When Nb on the Cu site ($\mathrm{Nb_{Cu}}$) in anti-ReO3 Cu$_{3}$N (1/24 substitution) is calculated with PET-OMat-S (machine-learned potential), the substitution energy is 1.25 eV.